Computed values

crystal & space group & system & functional & remark & result \\
\hline
gas-phase dissociative electron attachment e⁻ + MoMe(CO)2 → MoMe(CO)⁻ + CO & - & - & B2GP-PLYP-D3(BJ)//ωB97X-D3(BJ) & not checked against measurements; a ground state's spin is unsure & thermodynamic threshold (T = 0 K) 1.27 eV \\
clean (001)-oriented monoclinic HfO2 surface & - & Cl atom (in Cl3Ti; bonded to Ti, and to Hf of the surface) of reacted TiCl4 (split into Cl3Ti (on Hf and O) and Cl (on Hf)), surface coverage 0.95 nm⁻² & r2SCAN+rVV10 & the surface is metastable, as it has a lower form; other products may be lower & bond length d(Cl-Ti) 2.32 Å; bond length between adsorbate Cl and surface Hf 2.80 Å; height above the topmost non-hydrogen atom of the adsorbate-free surface 1.5 Å \\
Cu(111) + adatom & - & added Cu atom (originally bonded to 3 Cu) carrying 1 Cl, lateral cell area of 1.37 nm² & r2SCAN+rVV10 & - & q_Bader(Cu) 0.28 e; outward atomic displacement of Cu -0.04 Å; shortest surface bond of the Cu atom 2.34 Å; remaining surface coordination of the Cu atom, ligands excluded 3 \\
wurtzite AlN doped with 16.7% Sc on the cation sites & - & film orientation (0001), +1% biaxial strain, single quasi-random Al40Sc8N48 supercell, mono-domain & r2SCAN+rVV10 & not checked against measurements & d33,f along the film normal 8.82 pm/V \\
amorphous organosilicate dielectric (SiCOH) averaging 0.67 methyl groups per silicon atom (simulated as Si27C18O45H54) & - & reaction Si-O + NH3 → Si-NH2 + H-O of one molecule with one Si-O bond, at the bond giving the lowest saddle point located & r2SCAN+rVV10 & barely checked against measurements; the glass is a bond-switching model; probably about 0.2 eV too low, to judge by coupled cluster on molecules & E_act with respect to the molecule's most favorable state next to the bond 1.34 eV \\
gaseous InEt3 & - & name: triethylindium & binary-encounter-Bethe (BEB) theory on Hartree-Fock orbitals with an ωB97M-V threshold & not checked against measurements & kiz (Maxwellian, Te = 2 eV) 8.1e-16 m³/s; kiz (Maxwellian, Te = 3 eV) 5.4e-15 m³/s; kiz (Maxwellian, Te = 5 eV) 3.1e-14 m³/s; kiz (Maxwellian, Te = 10 eV) 1.5e-13 m³/s \\
amorphous indium gallium zinc oxide with an atomic ratio of In:Ga:Zn = 2:2:1 & - & O atom (bonded to 2 In, 1 Ga and 1 Zn; 3.67 Å from the defect) at interstitial H (charge +1; as a hydroxyl; nearest metals In at 2.3 Å, Ga at 2.6 Å, In at 2.6 Å, In at 2.7 Å and Ga at 2.9 Å) & HSE06 on r2SCAN geometries & such values missed their lab check; a learned potential made the glass & nuclear quadrupole coupling constant C_Q of ¹⁷O -1.52 MHz \\
gas-phase reaction SnF3(OH) → SnF3 + OH & - & - & r2SCAN-D4//PBE0-D3(BJ) & not checked against measurements & bond-breaking enthalpy at 298 K 341.5 kJ mol⁻¹ \\
H-covered Si(001)-2×1, strained by −3.0% in its plane & - & neutral Pb atom on Si's site, 2.22 nm² cell & rev-vdW-DF2//r2SCAN+rVV10 & r2SCAN+rVV10 missed its lab check & segregation energy from the ninth atomic layer to the top atomic layer (negative if favourable) -0.32 eV; segregation energy from the ninth atomic layer to the second atomic layer (negative if favourable) -0.30 eV; segregation energy from the ninth atomic layer to the third atomic layer (between the dimer rows) (negative if favourable) -0.26 eV; segregation energy from the ninth atomic layer to the third atomic layer (under a dimer row) (negative if favourable) -0.04 eV; segregation energy from the ninth atomic layer to the fourth atomic layer (between the dimer rows) (negative if favourable) -0.24 eV; segregation energy from the ninth atomic layer to the fourth atomic layer (under a dimer row) (negative if favourable) 0.16 eV \\
dangling bond on an N atom bonded to three Ga, near the Al2O3–GaN(0001) interface & - & 1.1 Å into the GaN from interface 2, the N face, (000-1), of GaN against Al2O3, total charge 0, reaction: among the atoms of N• + H2, a step that breaks N-H and forms N-H & RPBE & one path at one site in one model; not checked against measurements & ΔEIS vs. DB⁰ + H2(g) 0.75 eV; FS energy referenced to the separated reactants, neutral dangling bond and gas-phase H2 0.75 eV; ΔE(∞), reactants and products each at infinite separation 0.02 eV \\
Σ33 (714)[11-2] symmetric tilt grain boundary in rock-salt TiN & - & - & r2SCAN + Landauer transport & this method missed its lab check on pure metals' clean boundaries; may not be converged & resistance-area product 1.17 fΩ m²; electron reflection coefficient R (mean) 59.3 %; Landauer conductance divided by cross-sectional area 0.5064 ×10¹⁵ S/m² \\
α-cristobalite SiO2(101) with 4.9 single silanols per nm² & - & reaction O-MoOCl3* + H2O → O-MoCl3(OH)2* (addition across a double bond; following O-H* + MoOCl4 → O-MoOCl3* + HCl; the grafted Mo is bonded to one O of the surface), 1.63 nm² cell & HSE06-D3(BJ)//r2SCAN+rVV10 & not checked against measurements; a higher saddle may lie on the way & activation barrier from the adsorbed state 1.89 eV; ΔETS with reactants at infinite separation as reference 1.04 eV; reverse reaction barrier 0.64 eV \\
La,Ta-codoped polar orthorhombic Hf0.5Zr0.5O2 (Pca2₁) with 6.25% La and 6.25% Ta on the cation sites & - & fully relaxed, single Hf14Zr14La2Ta2O64 SQS & r2SCAN+rVV10 & not checked against measurements & arithmetic mean of the Voigt and Reuss bulk moduli 208 GPa; shear modulus G (VRH) 106 GPa \\
gaseous WO2F2 & - & name: difluorodioxotungsten & ωB97X-D3(BJ) & - & distance from central W to ligand O 1.690 Å; distance from central W to ligand F 1.854 Å; F–W–F interatomic angle 112 degrees; F–W–O angle 109 degrees; O–W–O interatomic angle 107 degrees \\
Heusler LuCu2In & Fm-3m & r2SCAN structure & hybrid DFT (HSE06) & - & specific Sharvin conductance, (001) plane 0.471 ×10¹⁵ S/m²; specific Sharvin conductance, (110) plane 0.480 ×10¹⁵ S/m²; specific Sharvin conductance, (111) plane 0.513 ×10¹⁵ S/m² \\
amorphous indium gallium zinc oxide with an atomic ratio of In:Ga:Zn = 4:2:3 & - & O atom (bonded to 1 Ga and 2 Zn; 2.37 Å from the defect) at interstitial H (charge +1; as a hydroxyl; nearest metals Zn at 2.5 Å, Zn at 2.7 Å, Zn at 2.8 Å, In at 2.9 Å and Ga at 3.6 Å) & DFT (r2SCAN) & not checked against measurements; a learned potential made the glass; without the cell's charged background, about 0.2 eV higher per unit of positive charge; with the core hole its sign may differ & initial-state oxygen 1s core-electron binding energy minus its mean value in the film without defects 0.11 eV; O 1s binding energy shift in the initial-state approximation, relative to the same atom without the defect 0.24 eV \\